r²SCAN run on ordered CuGaS₀.₅Te₁.₅ (space group C2) finished: mean distance from Ga to its 4 nearest neighbours = 2.563 Å
HSE06 run on Ca₃Al₂GaSi₂TaO₁₄ (space group C2) finished: mean distance from Ga to its 4 nearest neighbours = 1.843 Å, mean distance from Al to its 4 nearest neighbours = 1.770 Å
r²SCAN+D3(BJ) run on ordered GaTe₀.₂₅Se₀.₅S₀.₂₅ (space group Pm) finished: mean distance from Ga to its 4 nearest neighbours = 2.466 Å
r²SCAN run on ordered In₀.₅Al₀.₂₅Ga₀.₂₅Se (space group P1) finished: mean distance from Ga to its 4 nearest neighbours = 2.417 Å
r²SCAN run on ordered Al₀.₂₅Ga₀.₇₅P₀.₂₅As₀.₂₅Sb₀.₅ (space group Pm) finished: mean distance from Ga to its 4 nearest neighbours = 2.538 Å, mean distance from Al to its 4 nearest neighbours = 2.540 Å
r²SCAN run on Al3GaSnSb2Te (space group Cm) finished: mean distance from Ga to its 4 nearest neighbours = 2.690 Å, mean distance from Al to its 4 nearest neighbours = 2.685 Å
HSE06 run on InGa₆P₄Sb₃ (space group Cm) finished: mean distance from Ga to its 4 nearest neighbours = 2.501 Å
r²SCAN run on In₂Ga₄AlAsSb₆ (space group Cm) finished: mean distance from Ga to its 4 nearest neighbours = 2.647 Å, mean distance from In to its 4 nearest neighbours = 2.789 Å
r²SCAN run on Al₄GaN₃O₃ (space group Pmm2) finished: mean distance from Ga to its 4 nearest neighbours = 1.959 Å
r²SCAN run on ordered In₀.₂₅Ga₀.₇₅As (space group Amm2) finished: mean distance from Ga to its 4 nearest neighbours = 2.479 Å
r²SCAN run on InGaBAlP₄ (space group Pm) finished: mean distance from Ga to its 4 nearest neighbours = 2.379 Å, mean distance from B to its 4 nearest neighbours = 2.127 Å
HSE06 run on ordered In₀.₂Ga₀.₈P₀.₂As₀.₈ (space group Cm) finished: mean distance from Ga to its 4 nearest neighbours = 2.452 Å